Computed values

| Crystal | Space group | System | Method | Remark | Result |
|---|---|---|---|---|---|
| indium-doped wurtzite ZnO (8.33% of the cation sites) with 4.17% compensating cation vacancies | - | stress-free, one quasi-random Zn42In4O48 cell | r²SCAN+rVV10 | this method missed its lab check | ε∞ (E ⊥ c) 4.45; ε∞ parallel to c 4.48 |
| reaction Al(CH3CH(CH2)CH3)3* → Al(CH3CH(CH2)CH3)2* + CH3CH(CH2)CH3* on Al-terminated θ-CuAl2(001) precovered with 1.6 hfac per nm² | - | 1.83 nm² cell, hfac: hexafluoroacetylacetonate | harmonic transition-state theory on RPBE//rev-vdW-DF2 | the barrier may be far too high, as the top wasn't joined to the reactant; no saddle, as the path falls straight to the products; may be too fast, as any rise to the separated fragments isn't counted | log₁₀ of the reaction probability per gas-surface collision at 300 °C, without blocking by the layer -34.0 |
| amorphous gallium zinc oxide (1:1 Ga:Zn) with one O replaced by N | - | mean over 3 sites with 1 Ga + 3 Zn around the replaced O | HSE | a learned potential made the glass; not checked against measurements, and a related check on crystals missed; a single hole may be bound too weakly | E_CBM - E(+/0) 1.18 eV; E_CBM - E(0/-) 1.30 eV; E(+/0) - E_VBM 1.59 eV; E(0/-) - E_VBM 1.47 eV |
| borophosphosilicate glass with three B and two P to 14 Si (modelled as Si28B6P4O75) | - | reaction B-O + H2S → B-SH + H-O of one molecule with one B-O bond, at one 1.37 Å bond picked for a low transition state, with the attacked B bonded to 3 O, and the leaving O to 1 B and 1 Si at an angle of 127° to the bond, with the molecule beside it, before it reacts | r²SCAN+rVV10 | the glass is a bond-switching model | distance of the departing oxygen atom from the attacked boron atom 1.38 angstrom; d(B–S) between the attacked atom and the S from the molecule 2.96 angstrom; distance between the S of the molecule and the transferred H 1.34 angstrom; distance between the leaving-group oxygen and the transferring hydrogen 2.98 angstrom |
| amorphous InGaZnO4 (cooled at 3 K/ps) | - | O atom (neighbours Ga at 1.81 Å (which has 4 O), Ga at 1.89 Å (4 O), In at 2.15 Å (6 O)), defect-free, quenched sample 5, 1 eV broadening, energy scale calibrated to ZnO's measured peak | r²SCAN with a full core hole | such values missed their lab check; a learned potential made the glass | O K-edge absorption onset at a cross section of 0.25 Mb 532.63 eV; intensity-weighted mean energy of the O K-edge absorption (528–548 eV) 538.65 eV; energy of the 1st of 2 peaks in the oxygen K-edge X-ray absorption spectrum 534.4 eV; absorption peak position E_peak at the O K edge (peak 2 of 2) 536.5 eV |
| gaseous SbH2(NiPr2) | - | name: (diisopropylamido)dihydridoantimony | ωB97M-V without VV10//ωB97X-D3(BJ) | - | dipole moment 0.74 D |
| Pca2₁ Hf0.5Zr0.5O2 with Sr on 6.25% and W on 6.25% of the cation sites | - | stress-free, one quasi-random Hf14Zr14Sr2W2O64 cell, single domain, axis 1 the long one and 3 along the polarization as counted from fluorite | r²SCAN+rVV10 | not checked against measurements | piezoelectric strain coefficient d33 -3.1 pm/V; piezoelectric strain coefficient d31 -4.9 pm/V; piezoelectric strain coefficient d32 -2.1 pm/V; piezoelectric strain coefficient d15 -3.5 pm/V; piezoelectric strain coefficient d24 8.7 pm/V; piezoelectric strain coefficient d33,f of a laterally clamped film, along c -5.22 pm/V |
| α-cristobalite SiO2(101) slab bearing 4.9 single silanols (≡Si-OH) per square nanometer of surface | - | band of the Si-O stretch of OH bonded to Si (mixed with the motion of the slab's own bonds; the higher in wavenumber of 2 such; 2 modes per cell) at the reacting site after the step O-HfCl3* + H2O → O-HfCl2(OH)* + HCl (earlier: HfCl4 binds at O-H and loses Cl as HCl), 1.6 nm² cell | GGA-PBEsol | not checked against measurements; the product may have lower forms | IIR per cell (E ⊥ surface) 280 km/mol |
| gaseous Co(C2Me2)(CO)2(NO) | - | name: (2-butyne)dicarbonyl(nitrosyl)cobalt | B2GP-PLYP-D3(BJ)//ωB97X-D3(BJ) | not checked against measurements; the double hybrid and the other functionals disagree; spin-contaminated | vertical electron affinity -0.62 eV |
| a-Y2Si2O7 | - | reaction Y-O + NH3 → Y-NH2 + H-O of one molecule with one Y-O bond, at one 2.37 Å bond picked as typical, with the attacked Y bonded to 7 O, and the leaving O to 1 Si and 2 Y at angles of 87° and 129° to the bond | r²SCAN+rVV10 | this method missed its lab check on reaction energies; a learned potential made the glass; other bonds change too; the search is unsure in glasses with a metal; the attacked bond doesn't fully break | reaction energy relative to the gas-phase molecule and the pristine glass (negative = exothermic) 1.85 eV |
| a-CaMgSi2O6 | - | one H2 molecule, at one cell's lowest site, centred 2.56 Å from the nearest atom of the undisturbed glass, closest contact H to O 2.37 Å | r²SCAN+rVV10 | not checked against measurements; a learned potential made the glass | solution energy (relative to the free gas, negative if bound) -0.05 eV; zero-point correction to the dissolution energy 0.13 eV |
| O vacancy with added N near the amorphous SiO2/amorphous InGaZnO4 interface | - | 2.2 Å into the amorphous InGaZnO4 from interface 2 | r²SCAN | one site in one model; the defect moves or rebonds away from this site; an unsure charge correction; a lower structure may be missing; not checked against measurements | detachment energy of nitrogen as a free atom when the Fermi level lies at the conduction band edge of amorphous InGaZnO4 4.24 eV |
| free-standing (101)-oriented anatase TiO2 film (I41/amd, 6 cation layers thick) | - | 2×1 cell, bare, doped with 1 La for Ti and 1 interstitial H per 39 Å² cell, dopants in the second cation layer | r²SCAN+rVV10 | not checked against measurements | average effective coordination number (ECN) of lanthanum atoms 5.8; ⟨d_bond⟩ of La 2.339 angstrom; average Bader charge of La 2.20 e; minimum separation d_min between lanthanum and hydrogen atoms 2.84 angstrom; mean change of the bond vectors well away from the dopants 0.03 angstrom |
| SiHF2-SiH3 + OH⁻ + N(CH3)4⁺ (aqueous Si–Si cleavage, Si cluster model) | - | 3 further explicit waters, etchant at 1 mol/L, its parts already together, associative path | LC-ωPBE-D3(BJ)/SMD//B3LYP-D4 | this method missed its lab check; no saddle was found, so a constrained structure stands in for it | Gibbs free energy change at 25 °C from the separated reactants to transition state 1 (Si-O bond-forming step) 27.8 kJ/mol |
| zinc-blende GaAs | F-43m | As on Ga's site next to a vacancy of Ga, charge -2, spin 1/2, about Cs symmetry, nucleus: As with 3 Ga at 2.47 to 2.51 Å and 1 As at 2.54 Å, 4.19 Å from the atom with the most spin, mean of 2 alike | DD-PBE0 on HSE06 geometries | - | quadrupole coupling constant e²qQ/h of ⁷⁵As 112 MHz; local spin population from Voronoi analysis 0.135 electrons |
| reaction RuCp2* → Ru(cyclo[CCHCHCHCH])(Cp)* + H* on Al-terminated RuAl(100) precovered with 22.3 Ru per nm² | - | 1.61 nm² cell | harmonic transition-state theory on r²SCAN+rVV10//rev-vdW-DF2 | the same calculation in rev-vdW-DF2 missed its lab check on clean surfaces' barriers; may include the slab's own magnetism; an adsorbate's ring lies on the surface, and has nearly left its metal; it may split as it lands; the program warned about an electronic state; the search may have missed a lower arrangement of the layer; may be too fast, as any rise to the separated fragments isn't counted | log10(k1/s⁻¹), forward step, T = 200 °C 3.5; log10(k1/s⁻¹), forward step, T = 300 °C 5.2; log10(k1/s⁻¹), forward step, T = 400 °C 6.5 |